Compound & Space group & Functional & Density of states within about 0.2 eV of the Fermi level [states/eV per atom] & Mean Fermi velocity [10⁵ m/s] \\
\hline
TaCrC2 & P-6m2 & RPBE+SOC & 0.663 & 3.504 \\